Simulation summary

- gaseous SiH3OCH3: ωB97X-D3(BJ) dipole moment 1.22 D
- Pbcn-Hf$_{0.5}$Zr$_{0.5}$O$_2$ containing 12.5 at.% Al (cation basis) and 6.25 at.% F (anion basis), stress-free, one quasi-random Hf14Zr14Al4O60F4 cell: r2SCAN+rVV10 (remark: not checked against measurements; a more distorted form of the stress-free polar phase is lower) E − E_Pca2_1 -8.8 meV per formula unit